First-principles data

pristine Mo(110) surface, etch step CH3Cl(g) → CH3 (on 3 Mo) + Cl (on 3 Mo) (CH3Cl breaking its C-Cl bond), A = 1.12 nm² per surface cell | RPBE//r2SCAN+rVV10 (remark: not checked against measurements; its electronic state is in doubt) | activation barrier (from the adsorbed state): 0.16 eV | transition-state energy (relative to the separated reactants): 0.15 eV | reverse barrier: 2.43 eV